Calculated properties

crystal  symmetry  system  method  remark  result
silicon carbide (SiC)  P63mc  F_C at a 30° C-core Shockley partial on the (0001) basal plane, 4H polytype, Burgers vector 1/3⟨1-100⟩, line along ⟨11-20⟩, glide plane (0001), core structure: glide set, with its core atoms paired along the line, one defect per 12.3 Å of line  r2SCAN  not checked against measurements  transition level above the bulk valence band (+2/+1, at the core) 0.63 eV; transition level above the bulk valence band (+1/-1, at the core) 1.46 eV; transition level above the bulk valence band (+3/+1, in the bulk) 0.74 eV; transition level above the bulk valence band (+1/0, in the bulk) 2.42 eV; transition level above the bulk valence band (0/-1, in the bulk) 2.60 eV
silicon (Si)  Fd-3m  Si_i at the 90° Shockley partial, Burgers vector 1/6⟨112⟩, line along ⟨110⟩, glide plane (111), core structure: glide set, with the double-period reconstruction, one defect per 15.4 Å of line  r2SCAN  not checked against measurements  transition level above the bulk valence band (+1/0, at the core) 0.31 eV; transition level above the bulk valence band (0/-1, at the core) 0.51 eV; transition level above the bulk valence band (+2/+1, in the bulk) 0.42 eV; transition level above the bulk valence band (+1/0, in the bulk) 0.47 eV
gallium nitride (GaN)  P63mc  Ga-site Si at an a+c mixed threading dislocation (TMD), 1/3⟨11-23⟩(1-100) slip system, dislocation line along [0001], lowest-energy core configuration found, 1 defect per 10.4 Å of dislocation length  r2SCAN  not checked against measurements  transition level above the bulk valence band (+1/-1, at the core) 1.90 eV
gallium arsenide (GaAs)  F-43m  Ga-site C in the core of the 30° Ga-core Shockley partial, Burgers vector 1/6⟨112⟩, line along ⟨110⟩, glide plane (111), core structure: glide set, with its core atoms paired along the line, one defect per 16.0 Å of line  HSE06 on r2SCAN geometries  not checked against measurements; includes the potential of a charged line, which depends on the cell  transition level above the bulk valence band (+1/0, at the core) 1.08 eV